DFT results

We ran PBEsol on Y2Mn3NiSi4 [P-4m2] and found that its lowest optical-branch frequency at the BZ center (negative for an imaginary mode) is 127.9 cm⁻¹.
When LuCuSSe [C2/m] (on the lattice of ScCuSSe) is calculated with HSE06, the calculated lowest direct bandgap is 2.070 eV.
When Co3NiAl2 [Cm] (-0.8% biaxial strain in the (100) plane) is calculated with PBEsol, the average volume per atom is 11 Å³ per atom.
We ran r2SCAN on Al3GaSe6 [Cm] (+3% biaxial strain in the (001) plane) and found that its harmonic mean of the directional hole effective masses is 0.621 mₑ, its E_strained − E_unstrained is 9.692 meV/atom and its average of the two in-plane principal stresses (tension taken as positive) is 1.829 GPa.
We ran MEAM (force field) on L12 TiPd3 [Pm-3m] (-2% biaxial strain in the (111) plane) and found that its E_strained − E_unstrained is 11.96 meV/atom and its average of the two in-plane principal stresses (tension taken as positive) is -6.770 GPa.
When PtCo4Ni [P3m1] is calculated with PBEsol, the mass per unit volume is 11.85 g cm⁻³, the mean nearest-neighbour distance is 2.447 Å, the a-axis lattice constant is 2.561 Å, the lattice constant c is 12.08 Å and the mean distance d_avg of the 12 nearest atoms from the Pt site is 2.600 Å.
We ran HSE06 on SrCaAg2AsP [P-3m1] (-1.5% biaxial strain in the (0001) plane) and found that its calculated lowest direct bandgap is 0.657 eV, its E_strained − E_unstrained is 5.969 meV/atom and its average of the two in-plane principal stresses (tension taken as positive) is -2.821 GPa.
When RbKC2O2 [Cmcm] (+3% uniaxial strain along [010]) is calculated with HSE06 (remark: doubtful), the harmonic mean of the directional hole effective masses is 2.800 mₑ.
When C12H12Br2Cl2CuN2 [P-1] (-1.5% biaxial strain in the (001) plane) is calculated with N12-SX, the magnetic moment per atom is 0.0 Bohr magnetons per atom.
We ran N12-SX on PbZn6Te7 [R3m] and found that its calculated lowest direct bandgap is 1.809 eV.
We ran PBEsol on Pt4CoAl5 [P4/mmm] (+3% shear strain between [001] and [100]) and found that its magnetic moment per atom is 0.1 Bohr magnetons per atom.
We ran LDA on L12 TaRh3 [Pm-3m] and found that its elastic stiffness c44 is 220.6 GPa, its polycrystalline Poisson's ratio ν (Hill average) is 0.263, its longitudinal wave velocity of the polycrystalline aggregate is 6.148 km s⁻¹, its isotropic aggregate V_S is 3.486 km s⁻¹ and its Debye temperature from elastic wave velocities is 479.5 K.